First-principles data

Formula  Symmetry  Method  Magnetic moment per atom [Bohr magnetons per atom]
Heusler Pd2TiSn  -  DFT (PBE)  0.00
Tl3IrF6  P-3m1  r2SCAN meta-GGA  0.00
OsBeSi  I4mm  DFT (PBE)  0.00
ScZrCoZn  F-43m  DFT (PBE)  0.00
Li2CrF6  P42/mnm  r2SCAN meta-GGA  0.22
KLaW2O8  P4/nnc  HSE06 hybrid DFT  0.00
Ba2LuO3F  Pnma  HSEsol  0.00
Ca4CdZnS4  I4/mmm  r²SCAN+rVV10  0.00
MoSCl3  C2/c  r²SCAN+D4  0.00
Rh3P  Pnma  r2SCAN meta-GGA  0.00
AlMoO3  P63/mmc  r²SCAN+U  0.00
TlAgP2Se6  P-31c  r2SCAN meta-GGA  0.00
Ba2NbMoO6  P42/mmc  r²SCAN+U  0.00
La2Ni9Zn2Al6  R-3m  r2SCAN meta-GGA  0.00
Li10Mn2O7  C2  DFT (PBE)  0.53
RhPdIn2  Fm-3m  r2SCAN meta-GGA  0.00